Computed values

- bare monoclinic HfO2(-111), one impact of a neutral 25 eV Ne atom, incident along the normal, on a line that passes 0.80 Å from O 1.2 Å below the top and 1.59 Å from Hf 1.2 Å below the top, slab at 0 K, depths below the host's highest atom, negative above it: r2SCAN molecular dynamics (remark: one trajectory, not a mean) rise in potential energy 27.1 fs into the simulation 10.09 eV, rise in potential energy 35.6 fs into the simulation 10.91 eV, rise in potential energy 68 fs into the simulation 14.16 eV, rise in potential energy 100.6 fs into the simulation 14.35 eV, rise in potential energy 127.2 fs into the simulation 15.56 eV, rise in potential energy 211.2 fs into the simulation 12.63 eV